Computed values

Nb₂Ti in C2/m, (100) surface
functional: r2SCAN
work function: 4.4 eV

ZnOsSc₂ in Fm3̄m, (331) surface
functional: r2SCAN+rVV10
work function: 3.7 eV

Zr5C4 in P-1, (1-31) surface
functional: r2SCAN
work function: 3.4 eV

Cu₄ZrGdSi₄ in P4/mmm, (112) surface
functional: r2SCAN
work function: 4.5 eV

Sc6Mg2C in Fm-3m, (331) surface
functional: r2SCAN+rVV10
work function: 3.6 eV

Pt₂Ta in Cmcm, (001) surface
functional: r2SCAN
work function: 5.0 eV

Ni₂UGe₂ in I4/mmm, (105) surface
functional: r2SCAN
work function: 3.8 eV

Pd₄Ge in P1̄, (113) surface
functional: r2SCAN
work function: 4.9 eV